DFT results

With PET-OMat-S (machine-learned potential), we obtain for W$_3$V$_2$Ta [No. 65] (+0.75% uniaxial strain along [100]) an E(ε) − E(0) of 0.618 meV per atom and a stress along the uniaxial loading direction (positive for tension) of 1.701 GPa.
With rev-vdW-DF2, we obtain for WMoSSe$_3$ [No. 156] a cell volume per atom of 19.9 Å³/atom.
Calculations on HfZrO4 [R-3m] (at 2 GPa) with PET-OMat-S (machine-learned potential) yield a cell volume per atom of 10.9 Å³/atom.
Calculations on FePtPdNi [Pmmm] (-3% biaxial strain in the (010) plane) with PBEsol yield a net magnetization of 1.14 Bohr magnetons per atom.